Computed values

Compound  Space group  System  measured  Method  Remark  Calculated bandgap energy [eV]
GaRbTe$_{2}$  Ama2  -  -  HSE06  -  2.11
SbNS2F6  C2/m  at 4 GPa  -  B3LYP  -  3.70
Cu$_{5}$S$_{7}$Sn$_{2}$  C2  (100) in-plane biaxial strain of +2.4%  Cu5S7Sn2 (C2): optical gap 1.45 eV (film, direct, p-type, 5.3e20 cm-3 holes, Tauc plot)  HSE06  -  0.00
SeTe  C2/m  ε$_{biax}$ = +2% in the (001) plane, all other strains zero  unstrained Se0.5Te0.5 (alloy, P3121): optical gap 0.75 eV (approximate, nominal composition, optical absorption)  rev-vdW-DF2  -  0.00
Cr$_{7}$Ge  Pm-3  ε$_{biax}$ = +2% in the (111) plane, all other strains zero  -  HSE06  -  0.00
CCa$_{2}$  Fm-3m  -  -  M05-2X  -  3.16
Ge$_{2}$Si$_{7}$Sn$_{3}$  P3m1  (11-20) in-plane biaxial strain of +1%  -  PBEsol  -  0.00
CoF$_{6}$Ge$_{2}$  P-1  -  -  HSE06  -  4.92
CaCdO$_{6}$TeZn  R3  -  -  HSE06  -  3.61
delafossite CuInO2  R-3m  +4.5% shear strain between [1-100] and [11-20]  -  optB86b-vdW  -  0.44
C18H10F3NO6S4  P-1  at 1 GPa  -  HSE06+D3(BJ)  doubtful: the cell isn't fully relaxed  1.79
Cu$_{2}$RhTi  I4/mmm  -3% [100] uniaxial strain  -  r2SCAN  -  0.00
BaCu$_{2}$O$_{3}$  Cmmm  (001) in-plane biaxial strain of -1%  -  HSE06  -  0.00
MoSe2  P-3m1  -  MoSe2 (2H, P63/mmc): band gap 1.1 eV (bulk, indirect)  AM05  -  0.00
MnNi$_{2}$Pt$_{2}$Ru  P2/m  -  -  r2SCAN  -  0.00
HfS$_{6}$Se$_{2}$Sn$_{3}$  P3m1  (10-10) in-plane biaxial strain of +3%  -  SOGGA  -  0.28
Cd$_{3}$Se$_{2}$Te  P3m1  -  -  HSE06  -  0.96
α-Li$_{3}$N  -  (0001) in-plane biaxial strain of -1.2%  unstrained Li3N (P6/mmm): band gap 2.2 eV (300 K)  PBE0  -  2.71
CsO$_{2}$Y  P6$_{3}$/mmc  -  -  r2SCAN  -  1.49
As$_{3}$GaIn$_{5}$N$_{3}$  P3m1  -  -  SCAN  -  0.00
SeO2  P42/mbc  at 3 GPa  -  HSE06+D3(BJ)  -  5.11
AlAu$_{2}$GaSe$_{4}$  I-4  -  -  r2SCAN0  -  1.56
Ba6SiGeO2  I-42m  -1.5% uniaxial strain along [110]  -  HSE12s  -  0.19
C$_{4}$H$_{8}$N$_{2}$O$_{2}$Te  P-1  -  -  HSE06+D3  -  2.95